Computed values

rev-vdW-DF2 predicts that CH₃CH₂O* on Ru(0001) at an acac precoverage of 2.5 nm⁻² (1.59 nm² cell, acac: acetylacetonate) (remark: an adsorbed state may be short-lived) has a closest O(ads)–Ru(surf) contact of 2.12 Å, a longest C-H bond length in the adsorbate of 1.11 Å, a length of the C–C bond in the adsorbed state of 1.52 Å and an intramolecular C–O bond length of the adsorbed species of 1.44 Å.
RPBE gives OH on clean RuO₂(110) (adsorbed as the whole molecule, 0.85 per square nanometre) (remark: the slab's magnetism is unchecked) a shortest bond length between an O atom of the adsorbate and an Ru atom of the surface of 1.93 Å.